Simulation summary

hexagonal HfZr(11-20) surface in P-6m2, #187, t_film = 4.8 Å
functional: PBE
remark: doubtful: it includes the strain energy of another functional's geometry
surface energy: 1.7 J/m2

hexagonal BiGaIIn(10-10) surface in P6_3mc, #186, t_film = 8.8 Å
functional: PBE
surface energy: 0.1 J/m2

rock-salt NaCl in Fm-3m, (110) surface, 11.9 Å film
functional: PET-MAD-S 1.6 (machine-learned potential)
surface energy: 0.4 J/m2
experiment: NaCl (Fm-3m): surface energy 0.3 J/m² (single crystal)

tetragonal Cl2ILi3(100) surface in I4/mmm, #139, t_film = 11.6 Å
functional: PBEsol
surface energy: 0.2 J/m2

rock-salt InN in Fm-3m, (001) surface, 18.6 Å film
functional: LDA
remark: doubtful: it includes the strain energy of another functional's geometry
surface energy: 1.1 J/m2

monoclinic HfZrO4 (HZO) in P2_1/m, #11, (010) surface, t_film = 7.2 Å
functional: LAK
remark: doubtful: it includes the strain energy of another functional's geometry
surface energy: 1.2 J/m2

L12 FeNi3(111) surface in Pm-3m, #221, t_film = 6.0 Å
functional: PBEsol
surface energy: 2.4 J/m2

trigonal B2NP(11-20) surface in P3m1, #156, t_film = 4.3 Å
functional: PBE
remark: doubtful: it includes the strain energy of another functional's geometry
surface energy: 0.4 J/m2

GaSnTe2 in P4/mmm, (110) surface, 6.1 Å film
functional: r2SCAN
surface energy: 0.1 J/m2

orthorhombic Al2As2GaP(010) surface in Imm2, #44, t_film = 6.0 Å
functional: MACE-MPA-0+D3(BJ) (machine-learned potential)
surface energy: 0.9 J/m2

ThCr2Si2-type As2BaRh2(101) surface in I4/mmm, #139, t_film = 11.5 Å
functional: PBEsol
surface energy: 1.0 J/m2

hexagonal Hg2Na(10-10) surface in P6/mmm, #191, t_film = 17.9 Å
functional: PW91
remark: doubtful: it includes the strain energy of another functional's geometry
surface energy: 0.4 J/m2